Simulation summary

crystal & symmetry & system & theory & remark & height of the highest saddle point above the substitutional configuration of the diffusing atom [eV] \\
\hline
hexagonal Zr & #194 & Li hopping between interstitial positions & r²SCAN & this method missed its lab check & 1.78 \\
cubic W & #223 & Mn hopping between interstitial positions & r²SCAN & this method missed its lab check & 5.89 \\